Simulation summary

Q: What does PBE0-D3(BJ) on r²SCAN+rVV10 geometries give for the reaction Si-O + H2O → Si-OH + H-O of one molecule with one Si-O bond in regular-density glassy SiO2 (structure created by bond switching) (for the bond with the lowest-energy transition state found) (remark: barely checked against measurements; the glass is a bond-switching model; probably about 0.2 eV too low, to judge by coupled cluster on molecules; the attacked bond doesn't fully break)?
A: The activation energy Ea from the lowest-energy pre-reaction state at the bond is 0.91 eV.

Task: estimate the HSE06-D3(BJ)//r²SCAN+rVV10 with a ωB97M-V cluster correction result for the etch step Cl2(g) → Cl (on a further Si) + Cl (on a further Si), with the surface's Si-Si parted (the first reaction of Cl2 near the Si-Si back bond of (*Si)SiF3; once the site has reacted with 2 F2) on F-terminated Si(100)-(2×1) (one F per dimer atom) (in-plane cell area of 1.18 nm²) (remark: r2SCAN+rVV10 missed its lab check on barriers; a lower path may exist; another bond may react more easily).
Answer: intrinsic activation barrier (referenced to the adsorbed reactants) 0.81 eV, saddle-point energy relative to the separated-reactant asymptote 0.60 eV, reverse barrier 4.38 eV and effective activation energy Ea,eff (greatest rise from any state to any later state) 0.81 eV